PBEsol on HSE06 geometries predicts that B on Ga's site next to Mg on Ga's site in wurtzite GaN [P63mc] (charge 0, spin 1/2, about C1 symmetry, nucleus: Ga with 4 N at 1.92 to 1.94 Å, 1.94 Å from the atom with the most spin) has a CQ(⁶⁹Ga) of 8.84 MHz and a spin-up minus spin-down electron count in the atom's Voronoi cell of 0.001 electrons.